orthorhombic SrNdGaO$_4$ (Aem2, orthorhombic) / HSEsol (remark: 4f levels left out) / computed band gap E$_g$ 5.1 eV
rhombohedral Zr$_5$Si$_2$C$_2$N$_6$ (R$\bar{3}$m, rhombohedral) / r²SCAN / computed band gap E$_g$ 0.0 eV